amorphous SiO2 between Ru(0001) electrodes with 1.1 more O per nm², Ti on Si's site (2.6 Å into the amorphous SiO2 from the electrode's outer plane; nearest its centre are Ti at 0.0 Å, O at 1.8 Å and O at 1.8 Å) in a stack by PBEsol on r2SCAN geometries (remark: atoms' shifts narrowly missed their lab check; one small model of the interface) => change in initial-state Ru 3d binding energy caused by the defect at one atom 4.1 Å from its centre 0.06 eV, defect-induced O 1s BE shift without final-state effects (one atom 4.2 Å from the defect center, lower signed value of the 2 site types there) -0.21 eV, initial-state O 1s core-electron binding energy shift (ΔCEBE) induced by the defect on one atom lying 4.2 Å from its centre, the higher in value of 2 classes at that radius -0.11 eV, change in initial-state Ru 3d binding energy caused by the defect at one atom 4.3 Å from its centre -0.03 eV
wurtzite ZnO(10-10) fluorinated to 11.9 F/nm², Cl atom (bonded to Hf, and to Zn of the surface) of intact adsorbed HfCl4, areal coverage of 0.75 per square nanometer by HSE06 ΔSCF on r2SCAN+rVV10 geometries (remark: not checked against measurements; the surface is metastable, as it has a lower form; at best metastable, as a reacted form is lower; a bond of the surface opens) => Cl 2p3/2 core-electron binding energy shift (ΔCEBE) relative to Cl bound to Hf in an isolated HfCl4 molecule -0.18 eV
amorphous GaZnO_x (Ga/Zn = 1/5), O atom (bonded to 4 Zn; 3.15 Å from the defect) at an O vacancy holding one H (charge -1; as H on metal; the missing O was bonded to 5 Zn; nearest metals Zn at 2.0 Å, Zn at 2.0 Å, Zn at 2.2 Å, Zn at 2.4 Å and Zn at 2.5 Å) by r2SCAN meta-GGA (remark: such values missed their lab check; a learned potential made the glass; it may ionize in a larger cell; metals trap two of the electrons, and in HSE06 such forms are almost never as stable as charge +1) => ¹⁷O quadrupolar coupling constant C_Q -3.43 MHz, asymmetry ηQ of the quadrupole coupling tensor 0.68
a-HfO2-coated a-InGaZnO4, O atom (bonded to 1 In at 2.14 Å and 3 Hf at 2.21 to 2.40 Å; 1.5 Å into the amorphous HfO2 from the interface) in a stack by HSE06 ΔSCF (remark: atoms' shifts narrowly missed their lab check; one small model of the interface) => core-level shift (CLS) of O 1s from its mean binding energy at interior sites of the amorphous HfO2 0.71 eV
wurtzite GaN alloyed with Mg and Zr at 8.33% and 8.33% of the cation sites, respectively, (0001) film, εxx = εyy = -2%, single SQS cell (Ga40Mg4Zr4N48), lowest unconstrained switching pathway found, 48 f.u. switched by r2SCAN+rVV10 (remark: not checked against measurements) => polarization switching barrier 111.8 meV per formula unit
GaInO4Zn (space group P2/m), Au_Ga center, Ga and Zn ordered in rows, charge -1, spin 1/2, about Cs symmetry, nucleus: O with 1 Ga at 1.82 Å, 2 Zn at 1.92 to 2.12 Å and 1 Au at 2.26 Å, 2.26 Å from the atom with the most spin, mean of 2 alike by r2SCAN on HSE06 geometries (remark: in a test radical the isotropic part was over 25% off the all-electron value) => isotropic ¹⁷O HFCC -55.6 MHz, anisotropic ¹⁷O hyperfine coupling constant b (A∥ = a + 2b) -17.4 MHz
N on O's site near the interface of amorphous Al2O3 on amorphous InGaZnO4, 0.6 Å into the amorphous InGaZnO4 from interface 2 by TASK (remark: one site in one model; the glass itself may hold the carrier; includes a wider rearrangement of the stack; an unsure charge correction; its depth differs with its charge; the same calculation in HSE06 missed its lab check) => Et − Ev (+5/+1), a-InGaZnO4 0.80 eV
Ni(CH2CHCH2)Cp adsorbed on Al/Ni-terminated NiAl(110) precovered with 12.8 Al per nm², lateral cell area: 0.94 nm² by RPBE//rev-vdW-DF2 (remark: the same calculation in rev-vdW-DF2 missed its lab check on clean surfaces) => formation energy w.r.t. Ni(CH2CHCH2)(C5H5)(g) -0.61 eV
alpha-Ga2O3, Re_Ga center by r2SCAN with HSE06 band edges => zero-phonon line energy E_ZPL for capture of an electron by the defect with charge +2 2.35 eV, reorganization energy for electron capture by the q = +2 defect 0.89 eV, mean phonon energy Eph for capture of an electron by the +2 charge state 78 meV, lower bound on the HR factor for electron capture at charge +2 11.4, classical barrier for nonradiative electron capture in the +2 charge state 0.59 eV, PL FWHM (300 K, electron capture, initial charge +2) 0.65 eV
the gas-phase reaction MoO2(acac)2 + SiH3NHSiH3 → MoO(N(SiH3)2)(acac)2(OH), second reactant: a molecular model of an imide bridge; surface modeled: silicon nitride; acac: acetylacetonate by ωB97X-D3(BJ) => activation entropy at 298 K and 1 bar relative to the separated reactants on the singlet surface -208.7 J/(mol K), zero-point energy of the singlet transition state relative to the separated reactants -3.7 kJ mol⁻¹
MgO (space group Fm-3m), Au_Mg center, μ_tot(q = 0) = 1 μB, μ_tot(q = -1) = 0 μB by DD-r2SCAN (remark: such values missed their lab check) => E_rel (q = 0, from the q = -1 geometry) 1.43 eV, Huang–Rhys S of the final charge state 0 after a vertical transition at the geometry of charge state -1 23, effective harmonic phonon energy of the q = 0 potential energy curve in the 0/-1 configuration coordinate diagram 55 meV, E_rel (q = -1, from the q = 0 geometry) 1.53 eV, Huang–Rhys S of the final charge state -1 after a vertical transition at the geometry of charge state 0 25, effective harmonic phonon energy of the q = -1 potential energy curve in the 0/-1 configuration coordinate diagram 55 meV
otherwise hydrogen-terminated Si(110) surface, band of the rock of SiH2 bonded to Ge and Si (mixed with the rock of SiH3 bonded to Si; one mode per cell) at the reacting site after the step Si2H6(g) → Si2H5* + H* (at two bonded surface atoms (bare Si and bare Ge)), A_cell = 1.3 nm² by GGA-PBEsol (remark: not checked against measurements; the product may have lower forms; less sure, as it couples to atoms that were held) => IR intensity per cell with the field normal to the surface 0.4 km/mol
BaO3Ti (space group P4mm), tetragonal perovskite, uniaxial tension along [101], other stresses relaxed by r2SCAN meta-GGA (remark: in r2SCAN the structure is unstable, or nearly so, even before it's strained; past the peak, where the crystal may have given way) => transverse strain perpendicular to the loading direction and to [010] at 12.8% tensile strain 3.9 %
luzonite-type Ga0.75Al0.25As, Si_i center, ordered alloy by r2SCAN meta-GGA => r_min(Si–Ga), charge state q = +2 2.63 Å, r_min(Si–Ga), charge state q = 0 2.26 Å, r_min(Si–Ga), charge state q = -2 2.30 Å
Cu (space group Fm-3m), antimony impurity atom on the (100) facet, unreconstructed vicinal (9 -1 1) surface, steps along [011], terrace width 11.4 Å, one Sb atom per 7.6 Å of step length by r2SCAN+rVV10 on rescaled PBEsol geometries (remark: this method missed its lab check) => E_terrace − E_step (total energies at the most stable site of each kind, positive if the step is preferred) 0.24 eV, change in step formation energy per unit length when Sb moves from a terrace site to a step site -31 meV/Å, dilute-limit Boltzmann estimate of log10(best step site occupancy/best terrace site occupancy) at 25 °C 4.0, dilute-limit Boltzmann estimate of log10(best step site occupancy/best terrace site occupancy) at 200 °C 2.5, dilute-limit Boltzmann estimate of log10(best step site occupancy/best terrace site occupancy) at 400 °C 1.8
amorphous GaZnO_x (Ga/Zn = 1/1), Ga atom (bonded to 4 O at 1.81 to 1.89 Å) (the higher in coupling of 2 such), sample 5, generated by quenching, no defect introduced by r2SCAN meta-GGA (remark: such values missed their lab check; a learned potential made the glass) => ⁷¹Ga C_Q 11.2 MHz, asymmetry ηQ of the quadrupole coupling tensor 0.77